Computed values

formula	space group	system	functional	remark	result
CoSi2	Fm-3m	fluorite-type structure, under a constant hydrostatic pressure of 8 GPa, in shear on (001) along [110], other stresses relaxed, stress and strain counted from the hydrostatic state	DFT-r2SCAN	-	enthalpy of deformation (1.4% strain in shear) 0.8 meV/atom; enthalpy of deformation (3.5% strain in shear) 5.0 meV/atom; enthalpy of deformation (7% strain in shear) 19.8 meV/atom; enthalpy of deformation (10.5% strain in shear) 42.9 meV/atom
tantalum (Ta)	Im-3m	constant hydrostatic P = −2 GPa, tension ∥ [111], other σ_ij relaxed, σ and ε referenced to the state under P alone	DFT-r2SCAN	-	strain enthalpy at 1% tensile strain 1.1 meV/atom; strain enthalpy at 2.5% tensile strain 6.8 meV/atom; strain enthalpy at 5% tensile strain 26.5 meV/atom; strain enthalpy at 7.5% tensile strain 55.6 meV/atom; strain enthalpy at 8.8% tensile strain 71.6 meV/atom
rhodium (Rh)	Fm-3m	(111)[11-2] shear at a constant hydrostatic pressure of 4 GPa, other stress components relaxed, stress and strain relative to the hydrostatic state	DFT-r2SCAN	-	enthalpy of deformation (17.5% strain in shear) 135.8 meV/atom
germanium (Ge)	Fd-3m	constant hydrostatic P = −2 GPa, tension ∥ [111], other σ_ij relaxed, σ and ε referenced to the state under P alone	DFT-r2SCAN	-	strain enthalpy at 15% tensile strain 169.6 meV/atom; strain enthalpy at 16% tensile strain 188.3 meV/atom; strain enthalpy at 17.5% tensile strain 214.2 meV/atom; strain enthalpy at 20% tensile strain 256.4 meV/atom
ruthenium aluminide (RuAl)	Pm-3m	(110)[001] shear at a constant hydrostatic pressure of 4 GPa, other stress components relaxed, stress and strain relative to the hydrostatic state	DFT-r2SCAN	run without spin, though a magnetic state lies lower at the highest stress	enthalpy of deformation (1.4% strain in shear) 1.1 meV/atom; enthalpy of deformation (3.5% strain in shear) 7.0 meV/atom; enthalpy of deformation (7% strain in shear) 27.6 meV/atom; enthalpy of deformation (10.5% strain in shear) 60.6 meV/atom; enthalpy of deformation (14% strain in shear) 103.6 meV/atom; enthalpy of deformation (17.5% strain in shear) 153.8 meV/atom
aluminum (Al)	Fm-3m	uniaxial tension along [100] superimposed on a constant hydrostatic pressure of 4 GPa, other stress components relaxed, stress and strain relative to the hydrostatic state	DFT-r2SCAN	-	strain enthalpy at 15% tensile strain 103.7 meV/atom; strain enthalpy at 17.5% tensile strain 135.4 meV/atom
tantalum nitride (TaN)	P-6m2	WC structure, sheared on the (0001) plane in the [1-100] direction with 8 GPa superimposed hydrostatic pressure, other stresses relaxed, stress and strain measured from the pressurized state	DFT-r2SCAN	-	enthalpy of deformation (17.5% strain in shear) 229.5 meV/atom; enthalpy of deformation (19.2% strain in shear) 263.7 meV/atom; enthalpy of deformation (21% strain in shear) 296.2 meV/atom
gallium nitride (GaN)	P63mc	wurtzite-type, uniaxial tensile stress ∥ [2-1-10] added to a fixed isotropic tension of 2 GPa, cell otherwise relaxed, stress and strain taken from the prestressed state	DFT-r2SCAN	-	strain enthalpy at 1% tensile strain 1.0 meV/atom; strain enthalpy at 2.5% tensile strain 6.4 meV/atom; strain enthalpy at 5% tensile strain 24.7 meV/atom; strain enthalpy at 7.5% tensile strain 53.1 meV/atom; strain enthalpy at 10% tensile strain 90.4 meV/atom; strain enthalpy at 12.5% tensile strain 135.0 meV/atom
copper (Cu)	Fm-3m	constant hydrostatic P = −2 GPa, tension ∥ [100], other σ_ij relaxed, σ and ε referenced to the state under P alone	DFT-r2SCAN	past the first instability in r2SCAN	strain enthalpy at 25.6% tensile strain 211.6 meV/atom; strain enthalpy at 26.2% tensile strain 221.1 meV/atom; strain enthalpy at 27.5% tensile strain 240.2 meV/atom; strain enthalpy at 30% tensile strain 279.5 meV/atom; strain enthalpy at 32.5% tensile strain 319.8 meV/atom; strain enthalpy at 35% tensile strain 360.5 meV/atom
Si	Fd-3m	under a constant hydrostatic pressure of 4 GPa, in tension along [111], other stresses relaxed, stress and strain counted from the hydrostatic state	DFT-r2SCAN	-	strain enthalpy at 15% tensile strain 237.6 meV/atom; strain enthalpy at 17.5% tensile strain 309.2 meV/atom; strain enthalpy at 20% tensile strain 383.0 meV/atom; strain enthalpy at 22.5% tensile strain 457.0 meV/atom; strain enthalpy at 25% tensile strain 529.2 meV/atom
ruthenium (Ru)	P63/mmc	constant hydrostatic P = −2 GPa, tension ∥ [2-1-10], other σ_ij relaxed, σ and ε referenced to the state under P alone	DFT-r2SCAN	-	strain enthalpy at 1% tensile strain 2.0 meV/atom; strain enthalpy at 2.5% tensile strain 12.0 meV/atom; strain enthalpy at 5% tensile strain 44.7 meV/atom; strain enthalpy at 7.5% tensile strain 92.1 meV/atom; strain enthalpy at 10% tensile strain 148.6 meV/atom; strain enthalpy at 12.5% tensile strain 208.5 meV/atom
GaAs	F-43m	under a constant hydrostatic pressure of 4 GPa, in tension along [100], other stresses relaxed, stress and strain counted from the hydrostatic state	DFT-r2SCAN	-	strain enthalpy at 15% tensile strain 144.7 meV/atom; strain enthalpy at 17.5% tensile strain 196.3 meV/atom; strain enthalpy at 20% tensile strain 254.3 meV/atom; strain enthalpy at 22.5% tensile strain 317.7 meV/atom; strain enthalpy at 25% tensile strain 384.7 meV/atom; strain enthalpy at 27.5% tensile strain 454.0 meV/atom
aluminum nitride (AlN)	P63mc	wurtzite, (0001)[1-100] shear under constant 2 GPa hydrostatic tension, other stress components relaxed, stress and strain relative to the hydrostatic state	DFT-r2SCAN	-	enthalpy of deformation (1.4% strain in shear) 0.8 meV/atom; enthalpy of deformation (3.5% strain in shear) 4.9 meV/atom; enthalpy of deformation (7% strain in shear) 19.5 meV/atom; enthalpy of deformation (10.5% strain in shear) 43.1 meV/atom; enthalpy of deformation (14% strain in shear) 74.8 meV/atom; enthalpy of deformation (17.5% strain in shear) 113.6 meV/atom
molybdenum (Mo)	Im-3m	uniaxial tension along [100] superimposed on a constant hydrostatic pressure of 4 GPa, other stress components relaxed, stress and strain relative to the hydrostatic state	DFT-r2SCAN	-	strain enthalpy at 15% tensile strain 307.1 meV/atom
Ir	Fm-3m	under a constant hydrostatic pressure of 8 GPa, in shear on (111) along [11-2], other stresses relaxed, stress and strain counted from the hydrostatic state	DFT-r2SCAN	past the first instability in r2SCAN	enthalpy of deformation (12.2% strain in shear) 127.5 meV/atom; enthalpy of deformation (14% strain in shear) 159.7 meV/atom; enthalpy of deformation (15.2% strain in shear) 182.8 meV/atom; enthalpy of deformation (17.5% strain in shear) 224.5 meV/atom; enthalpy of deformation (21% strain in shear) 282.3 meV/atom
titanium nitride (TiN)	Fm-3m	(110)[1-10] shear at a constant hydrostatic pressure of 4 GPa, other stress components relaxed, stress and strain relative to the hydrostatic state	DFT-r2SCAN	-	enthalpy of deformation (1.4% strain in shear) 1.5 meV/atom; enthalpy of deformation (3.5% strain in shear) 9.3 meV/atom; enthalpy of deformation (7% strain in shear) 36.2 meV/atom; enthalpy of deformation (10.5% strain in shear) 79.1 meV/atom